We ran SevenNet-l3i5 (machine-learned potential) on CdBeZn2O4 (No. 121) and found that its bulk modulus K is 136 GPa.